Formula	Space group	Case	Functional	Result
SrPdSi3	I4mm	Sn substituting for Si (5-fold site), 1 in 27	r2SCAN meta-GGA	DOS near EF (about ±0.4 eV) 0.317 states/eV per atom
Ti2Ni9Zn intermetallic	P4/mmm	-	GGA-PBEsol	DOS near EF (about ±0.4 eV) 0.867 states/eV per atom; spin polarisation near the Fermi level -16.57 %; largest single-site spin moment (m_max) 0.304 μ_B
CaMn4Al8 intermetallic	Immm	neutral V_Al defect (14-fold site), 26-atom simulation cell	DFT-LDA	DOS near EF (about ±0.4 eV) 0.871 states/eV per atom; M_tot per cell 0.008 μ_B; largest single-site spin moment (m_max) 0.021 μ_B
scandium gallium nitride (Sc7Ga3N2)	Cmmm	neutral V_N defect, 24-atom simulation cell	r2SCAN meta-GGA	DOS near EF (about ±0.4 eV) 0.605 states/eV per atom
tetragonal YSi2	-	-	DFT-LDA	DOS near EF (about ±0.4 eV) 0.449 states/eV per atom
hafnium tantalum titanium oxide (HfTa2TiO8)	Cm	-	r2SCAN meta-GGA	DOS near EF (about ±0.4 eV) 0.252 states/eV per atom
La2Rh2Ga intermetallic	Cmce	-	SOGGA	DOS near EF (about ±0.4 eV) 0.776 states/eV per atom
ScZn2 intermetallic	P6_3/mmc	neutral V_Sc defect, 36-atom simulation cell	GGA-PBEsol	DOS near EF (about ±0.4 eV) 0.775 states/eV per atom